argyrodite-type Ag7TaS6 [Pc]
functional: r2SCAN meta-GGA
ρ: 6.26 g/cm3

tetragonal Rh3PtIn4 [I4/mmm]
functional: r2SCAN meta-GGA
remark: elastically unstable
ρ: 11.9 g/cm3

tetragonal Sr2Au4GeSb3 [P-4m2]
functional: r2SCAN+rVV10
ρ: 9.55 g/cm3

ZnGa2Bi2 [P4/mbm]
functional: r2SCAN meta-GGA
ρ: 8.41 g/cm3